DFT-r2SCAN predicts that hexagonal CaPt (P6_3/mmc) has a mean atomic volume of 24.1 A^3/atom. DFT-r2SCAN gives orthorhombic Y3AsS2 (Immm) a mean atomic volume of 22.3 A^3/atom.